At the RPBE//r2SCAN+rVV10 level, the ligand transfer F* + Zn(C2H5)2 → C2H5* + ZnF(C2H5), which hands C2H5 to a top Hf atom (originally bonded to 5 F and 3 O) on fluorinated m-HfO2(-111) with 18.3 F/nm² (1.31 nm² surface cell) (remark: r2SCAN+rVV10 missed its lab check on barriers; a higher saddle may lie on the way; the starting site has a lower form; the surface is metastable, as it has a lower form) shows an activation barrier (from the adsorbed state) of 0.30 eV, a transition-state energy (relative to the separated reactants) of 0.68 eV, a reverse barrier (from the adsorbed products) of 0.05 eV and an overall barrier (largest rise from any state to a later one, desorption included) of 1.30 eV. At the r2SCAN+rVV10 level, polar orthorhombic (Pca21) HfO2 with La on 12.5% of the cation sites and W on 6.25% of the cation sites (stress-free, one quasi-random Hf26La4W2O64 cell, single domain, axis 1 the long one and 3 along the polarization as counted from fluorite) shows a clamped-ion piezoelectric constant e33 of 0.57 C/m², an internal-strain part of the piezoelectric constant e33 of -2.37 C/m² and a clamped-ion elastic constant C33 of 429 GPa. According to rev-vdW-DF2//r2SCAN+rVV10, AlEt3 adsorbed on Si(110), with one H on each top Si atom (coverage 0.80 × 10¹⁴ cm⁻², molecular state) (remark: not checked against measurements; counts from the monomer, though the vapour can be largely dimers) has an adsorption energy (negative if bound) of -0.61 eV. According to rev-vdW-DF2//r2SCAN+rVV10, the reaction [C5H7O2]* + Mo(NtBu)2(NMe2)2 → NMe2* + [C5H7O2]Mo(NtBu)2(NMe2)* (Mo(NtBu)2(NMe2)2 = bis(tert-butylimido)bis(dimethylamido)molybdenum) at a full inhibitor layer of acetylacetone (enol) (bound by Hacac → C5H7O2* + ½ H2; 3.3 per nm²), less one molecule per cell, on clean (110) surface of molybdenum (1.54 nm² supercell) (remark: not checked against measurements) has a reaction energy (from the separated reactants to the adsorbed products) of 0.46 eV. According to r2SCAN with HSE06 band edges, C_Ga in GaP (gallium(III) phosphide) (remark: this method missed its lab check) has a transition level above valence band (+1/0) of 1.01 eV, a transition level below conduction band (+1/0) of 1.25 eV, a transition level above valence band (0/-1) of 1.38 eV and a transition level below conduction band (0/-1) of 0.88 eV. In experiments on GaP (F-43m), the defect level above the valence band is 0.054 eV (for C, acceptor). According to PBEsol (partly with r2SCAN force constants) + T-matrix and Boltzmann transport, N_O in MgO (magnesia) (neutral charge state, 1 unpaired electron, defect concentration 1 × 10²⁰ cm⁻³) (remark: the same calculation in r2SCAN missed its lab check; leaves out scattering by the defect's spin or reorientation; the change in the bonds probably reaches beyond the atoms calculated; sensitive to a small gap between the defect's levels) has a mean phonon-defect scattering rate from the force-constant change alone (2 THz) of 0.49 ns⁻¹, a mean phonon-defect scattering rate from the force-constant change alone (3 THz) of 2.8 ns⁻¹, a mean phonon-defect scattering rate from the force-constant change alone (4 THz) of 11 ns⁻¹, a mean phonon-defect scattering rate from the force-constant change alone (6 THz) of 51 ns⁻¹, a mean phonon-defect scattering rate from the force-constant change alone (8 THz) of 64 ns⁻¹ and a mean phonon-defect scattering rate from the force-constant change alone (12 THz) of 78 ns⁻¹. According to CCSD(T)//ωB97X-D3(BJ), the gas-phase dissociative ionization e⁻ + BF3(SMe2) → BF2(SMe2) + F⁺ + 2 e⁻ (remark: not checked against measurements) has a thermochemical threshold energy at 0 K of 24.55 eV. According to ωB97M(2)//PBE0-D3(BJ), the gas-phase reaction Ca(OtBu)2 → Ca(OtBu) + OtBu (remark: not checked against measurements) has a bond dissociation enthalpy at 298 K of 399.7 kJ/mol. According to DFT (LDA), Pca2₁ ZrO2 with 6.25% Co on cation sites, compensated by vacancies on 3.12% of O sites (stress-free, single Zr30Co2O62 special quasirandom structure, collective polarization reversal through the Pbcm intermediate with oxygen crossing the cation planes) (remark: the same calculation in r2SCAN+rVV10 missed its lab check; real films switch at far lower fields) has an intrinsic coercive field from the path's steepest slope (forward) of 13.2 MV/cm and an intrinsic coercive field from the path's steepest slope (backward) of 13.2 MV/cm. According to transition-state theory on rev-vdW-DF2//r2SCAN+rVV10, the reaction [C2H3O2]* + HfCl4 → Cl* + [C2H3O2]HfCl3* at a full inhibitor layer of acetic acid (bound by AcOH → C2H3O2* + ½ H2; 7.6 per nm²) on clean (0001) surface of ruthenium (at a gas pressure of 10 Pa, in a 1.57 nm² simulation cell) (remark: not checked against measurements; a chelated product may be lower; a product has no bond to the surface, and might desorb; with estimated vibrations) has a log10 of the net rate per site in s⁻¹, ignoring competing reactions (150 °C) of -17.1, a log10 of the net rate per site in s⁻¹, ignoring competing reactions (250 °C) of -14.0 and a log10 of the net rate per site in s⁻¹, ignoring competing reactions (350 °C) of -11.8. At the hybrid DFT (HSE06) level, an O vacancy holding one H in amorphous InGaZnO4 of low density (5.24 g/cm³) (mean over 4 sites with 1 In + 1 Ga + 1 Zn around the site, Fermi level at the conduction band minimum, against ½O2 and ½H2) (remark: a learned potential made the glass; not checked against measurements) shows a formation energy (charge +1) of 3.37 eV. According to DFT-PBEsol, Mg-doped wurtzite ZnO with Mg on 50% of cation sites (zero pressure, one Zn24Mg24O48 SQS) (remark: not checked against measurements) has a lattice constant a of 3.255 Å and a lattice constant c of 5.155 Å. According to transition-state theory on r2SCAN+rVV10 (no better than guessing on published processes), the initial uptake of tetrakis(dimethylamido)molybdenum after the inhibitor (dimethylamino)trimethylsilane (100 Pa; a full layer wherever it stays) on pristine TiN(100) against an amorphous SiO2 surface carrying 4.1 OH groups per nm² (gas-phase precursor at a pressure of 10 Pa) (remark: this method missed its lab check on sticking probabilities; first steps on ideal surfaces, not a film's selectivity; one patch of a glass that a learned potential made; the slab has a lower form; this approach missed its lab check on selectivity; uptake on SiO2 is rough; uptake on TiN(100) may be too high) has a log10 of the uptake rate on TiN(100) over that on SiO2 (150 °C) of 32.8 and a log10 of the uptake rate on TiN(100) over that on SiO2 (250 °C) of 28.2. At the hybrid DFT (HSE06) level, Ge on Si's site next to interstitial O in beta-Si3N4 (space group P63/m) (charge -1, spin 1/2, about C1 symmetry, nucleus: Si with 4 N at 1.71 to 1.74 Å, 2.84 Å from the atom with the most spin) (remark: this charge is never the stable one; the isotropic part lacks core polarization) shows a principal ²⁹Si hyperfine value (smallest in size) of 0.77 MHz, a principal ²⁹Si hyperfine value (middle in size) of 3.27 MHz and a principal ²⁹Si hyperfine value (largest in size) of 3.44 MHz. At the CCSD(T)//ωB97X-D3(BJ) level, gaseous ZrCl3(SMe) (name: trichloro(methanethiolato)zirconium) (remark: not checked against measurements) shows a vertical ionization energy of 9.89 eV, an adiabatic ionization energy of 9.28 eV, a vertical electron affinity of 0.91 eV, an adiabatic electron affinity of 1.47 eV and an anion vertical detachment energy of 1.90 eV. At the r2SCAN ΔSCF on r2SCAN+rVV10 geometries level, an O atom (in H3O3Si; bonded to 2 O) of the adsorbed product of the step O-SiH3* + O3 → O-SiH2(OOOH)* (earlier: SiH3(NiPr2) binds at O-H and loses NiPr2 as HNiPr2) on α-cristobalite SiO2(101) with 4.9 single silanols per nm² (coverage 0.61 per nm²) (remark: its lab check passed, but had no case like this; the product may have lower forms) shows an initial-state part of the O 1s shift (relative to the substrate's own line) of 3.21 eV. According to ωB97X-D3(BJ), gaseous SrH (name: strontium monohydride) has a Hirshfeld charge on the Sr atom of 0.36 e, a Hirshfeld charge on the H atom of -0.36 e, a Hirshfeld spin population on the Sr atom of 0.94 and a Hirshfeld spin population on the H atom of 0.06. At the r2SCAN with half a core hole level, an O atom (neighbours In at 2.05 Å (which has 4 O), In at 2.12 Å (6 O), In at 2.20 Å (5 O); 2.12 Å from the defect) at an O vacancy (charge +2; the missing O was bonded to 4 In; nearest metals In at 2.2 Å, In at 2.5 Å, In at 2.9 Å, In at 3.0 Å and In at 3.6 Å) in amorphous In2O3 (1 eV broadening, energy scale calibrated to ZnO's measured peak) (remark: not checked against measurements; a learned potential made the glass) shows a peak cross-section of the O K-edge absorption (1st of 2 peaks) of 1.26 Mb and a peak cross-section of the O K-edge absorption (2nd of 2 peaks) of 0.80 Mb. According to dielectric-dependent range-separated hybrid r2SCAN, substitutional Re–S vacancy complex, with Re at the Mo site, in freestanding monolayer 2H-MoS2 has a most stable charge with Fermi level in mid gap of 0.00 e, a highest stable charge of 1 e and a lowest stable charge of -1 e. At the ωB97X-D3(BJ) level, gaseous Al(NMe2)2⁺ (singlet, cation of: bis(dimethylamido)aluminium) shows a zero-point energy of 4.530 eV. According to ωB97M-V//ωB97X-D3(BJ), the gas-phase reaction Hf(N(CH3)2)4 + SiH(NH2)3 → HfH(N(CH3)2)3 + Si(NH2)3(N(CH3)2) (second reactant: a molecular model of a hydride on nitride; surface modeled: silicon nitride) (remark: not checked against measurements) has a reaction enthalpy at 298 K of 19.9 kJ/mol, a Gibbs energy of reaction at 100 °C and 1 bar of 25.3 kJ/mol, a Gibbs energy of reaction at 200 °C and 1 bar of 25.8 kJ/mol, a Gibbs energy of reaction at 300 °C and 1 bar of 26.1 kJ/mol and a Gibbs energy of reaction at 400 °C and 1 bar of 26.3 kJ/mol. At the r2SCAN+rVV10//rev-vdW-DF2 level, CF3CO_ads on rhodium (211) (remark: the same calculation in rev-vdW-DF2 missed its lab check; the slab's lower magnetic state isn't used) shows a formation energy (against H2O(g), CH4(g), HF(g) and H2(g)) of 3.53 eV. According to DFT (r2SCAN), GaN (P63mc) with Si on 1.39% of the Ga sites (6.1×10²⁰ cm⁻³) (periodic array of neutral dopants, at the undoped r2SCAN lattice, no spin-orbit coupling) (remark: not checked against measurements) has a shift of the valence band edge on doping (aligned at the host's cores) of -0.036 eV, a spectral weight kept by the valence band edge of 98 %, a share of the valence band edge on Si of 0.1 %, a shift of the conduction band edge on doping (aligned at the host's cores) of -0.036 eV, a spectral weight kept by the conduction band edge of 100 % and a share of the conduction band edge on Si of 0.4 %. At the CCSD(T)//ωB97X-D3(BJ) level, the gas-phase dissociative electron attachment e⁻ + InH(NEt2) → In(NEt2)⁻ + H (remark: not checked against measurements) shows a thermochemical threshold energy at 0 K of 0.89 eV. At the ωB97M(2)//PBE0-D3(BJ) level, the gas-phase reaction YCl2(OSiMe3) → YCl2 + OSiMe3 (remark: not checked against measurements) shows a bond dissociation enthalpy at 298 K of 560.8 kJ/mol. At the r2SCAN+rVV10 level, Cu(111)-supported Ag2 cluster (minimum-energy surface-parallel geometry) shows a shortest Ag-Ag distance within the cluster of 2.82 Å, a shortest distance to a surface Cu atom of 2.55 Å, a net Bader charge on the cluster of 0.01 e, a net Hirshfeld spin moment on the cluster of 0.0 μB and an adhesion energy against the free cluster frozen in this shape (positive if bound) of 4.00 eV. At the rev-vdW-DF2 level, parallel-stacked bilayer BN sliding from the Ab Bc to the Ab Ca configuration (stacking sequence read from the bottom up, capital letters denote anions) (remark: not checked against measurements; sensitive to the choice of valence shells) shows an energy of a shear domain wall (Frenkel-Kontorova model) of 0.703 eV/nm, an energy of a tensile domain wall (Frenkel-Kontorova model) of 1.125 eV/nm and a width of a tensile domain wall (Frenkel-Kontorova model) of 11.13 nm. At the r2SCAN+rVV10 level, an uncharged 180° domain wall in an SnS-type monolayer of SnTe (at +4% strain along the armchair axis with the other axis held, started on a row with an upper metal, two walls per 10 cells) (remark: not checked against measurements; the wall may be at a saddle, and functionals differ widely) shows a wall energy (negative if stripes are preferred) of 46.20 meV/Å, a wall width (from the steepest gradient between rows) of 9.2 Å and a peak polar displacement between the walls as a share of the uniform layer's of 0.98. According to HSE06 on r2SCAN geometries, an O vacancy (charge +1; the missing O was bonded to 3 In and 1 Zn; nearest metals In at 2.1 Å, Zn at 2.2 Å, In at 2.2 Å, In at 2.6 Å and Ga at 3.3 Å) in amorphous 2:1:1 indium-gallium-zinc oxide (remark: not checked against measurements; a learned potential made the glass; it may ionize in a larger cell; this form is never the stable one in HSE06) has a standard deviation of the whole ESR pattern from In, Ga and H hyperfine splittings of 234.6 mT, a standard deviation of the whole ESR pattern from In, Ga and H hyperfine splittings (without the nucleus that adds most) of 153.8 mT and a participation ratio of the spin (as a share of a cell of about 170 atoms) of 0.086. According to HSE06 + Boltzmann transport with a constant relaxation time, D022 vanadium trialuminide (relaxed using the r2SCAN functional) (remark: the same calculation in r2SCAN missed its lab check on Hall coefficients for a constant mean free path; its Fermi surface is small, so slight doping could change this greatly; the mean Hall coefficient's sign depends on the scattering that is assumed) has an ordinary weak-field Hall coefficient at 295 K (negative if electron-like) (field along a) of -281 ×10⁻¹⁰ m³/C, an ordinary weak-field Hall coefficient at 295 K (negative if electron-like) (field along c) of -149 ×10⁻¹⁰ m³/C and an ordinary weak-field Hall coefficient at 295 K (negative if electron-like) (averaged over directions) of -237 ×10⁻¹⁰ m³/C. According to r2SCAN on r2SCAN+rVV10 geometries, the reaction Si-OH + H2O → Si-OH + H2O of one molecule with one Si-OH bond in amorphous SiO2 (OH/Si = 1/6, modeled as Si36O75H6) (attack at Si 4-fold coordinated by O, leaving O linked to 1 H and 1 Si with a 116° bond angle, one 1.62 Å bond chosen for low product energy) (remark: not checked against measurements; the glass is a bond-switching model) has an energy of the molecule beside the bond before it reacts (relative to the free gas and the empty glass) of 0.12 eV. According to r2SCAN+rVV10, germanium-doped Hf0.5Zr0.5O2, orthorhombic, space group Pbcn (No. 60), 18.8% cation-site doping (zero pressure, one Hf13Zr13Ge6O64 SQS) (remark: not checked against measurements; the polar phase is strongly distorted) has an energy relative to the polar Pca21 phase of -1.4 meV per formula unit.